clean (0001) face of Al2O3 in the alpha phase, surface Al atom (bonded to 5 O; 1.5 Å below the adsorbate-free surface's top heavy atom) beside reacted SiMe3F (split into C2H6FSi (on Al and O) and CH3 (on Al)), at a coverage of 0.73/nm² by HSE06 ΔSCF on r2SCAN+rVV10 geometries (remark: its lab check passed, but had no case like this; other products may be lower) → Al 2p3/2 CLS relative to the substrate component 0.28 eV
bare NiAl(110), surface Al atom (bonded to 8 Ni and 6 Al, and to N of the adsorbate; 2.0 Å below the adsorbate-free surface's top heavy atom) beside adsorbed atomic N, coverage 1.08 per nm² by RPBE ΔSCF on r2SCAN+rVV10 geometries (remark: its lab check passed, but had no case like this; a bond of the surface opens) → Al 2p3/2 CLS relative to the substrate component 0.40 eV
bare AlN(10-10), surface Al atom (bonded to 3 N, and to C of the adsorbate; 0.1 Å below the adsorbate-free surface's top heavy atom) beside reacted SiMe3Cl (split into C3H9Si (on Al and N) and Cl (on Al)), coverage 1.08 per nm² by HSE06 ΔSCF on r2SCAN+rVV10 geometries (remark: its lab check passed, but had no case like this; other products may be lower) → Al 2p3/2 CLS relative to the substrate component 0.68 eV
pristine RuAl(110), surface Al atom (bonded to 6 Ru and 4 Al, and to C of the adsorbate; level with the adsorbate-free surface's top heavy atom) beside reacted GaMe3 (split into CH3Ga (on Ru), CH3 (on Ru) and CH3 (on Al and Ru)), at a coverage of 1.00/nm² by RPBE ΔSCF on r2SCAN+rVV10 geometries (remark: its lab check passed, but had no case like this; other products may be lower) → Al 2p3/2 CLS relative to the substrate component 0.54 eV